HSE06 predicts that a (001) film of CaMgS2 (about 8 Å thick (on the ordered crystal's own axes), with Cd for the outermost Mg) has an ionization potential of 5.74 eV. r2SCAN gives the (110) surface of HfPdZn2 [F-43m] (4.4 Å film) a DOS within ~0.2 eV of E_F of 0.621 states/eV per atom. r2SCAN predicts that Pd substituting for Sn in Ti2Sn [P63/mmc] (1 in 12) has a DOS within ~0.4 eV of E_F of 0.905 states/eV per atom. LDA predicts that cubic RhIr3(1 1 1) surface [Pm-3m] (4.4 Å thick) (remark: doubtful) has a DOS within ~0.2 eV of E_F of 1.396 states/eV per atom. HSE06 gives Sc substituting for Ti (site 2 of 2) in Ti4InC2P [P-6m2] (1 in 16) a DOS within ~0.4 eV of E_F of 0.367 states/eV per atom. SOGGA gives trigonal NbZr2CN2(10-10) surface [P-3m1] (11.1 Å thick) (remark: doubtful: it includes the strain energy of another functional's geometry) a surface formation energy of 2.70 J m-2. HSE06 predicts that the neutral point defect v_Se (next to 1 Al) in a sheet of AlInSe3 (45-atom supercell) (remark: doubtful) has an ionization potential of 6.60 eV. HSE06 gives rhombohedral AlGa2La4(10-11) surface [R-3m] (8.8 Å thick) a vacuum work function of 2.70 eV. MS0 gives PbFCl-type cerium(III) oxychloride a highest spin magnetic moment among all atomic sites of 0.917 μB. r2SCAN predicts that hexagonal SnPdAg2 [P-6m2] has a length of lattice vector a of 3.056 Å and a length of lattice vector c of 9.291 Å. HSE06+D3(BJ) gives a two-dimensional (2D) nanosheet of rhombohedral Sn2VS6 [R-3] (2-layer) a DOS within ~0.2 eV of E_F of 0.222 states/eV per atom. PBEsol gives orthorhombic Ag2Au5Hf [Fmmm] a density ρ of 16.61 g/cm³, a nearest-neighbor distance averaged over all atoms of 2.858 Å and an average nearest-neighbor distance around Hf (CN = 12) of 2.895 Å.